Calculations on an O atom (bonded to 2 In and 1 Zn at 1.94 to 2.10 Å) in amorphous InGaZnO4 of low density (4.75 g/cm³) (defect-free, quenched sample 7) with HSE06 on r2SCAN geometries (remark: such values missed their lab check; a learned potential made the glass) yield a C_Q(¹⁷O) of 4.40 MHz.